Calculated properties

| compound | symmetry | theory | V/N [Å³/atom] |
|---|---|---|---|
| CuFeKS2 | No. 119 | r2SCAN | 19.8 |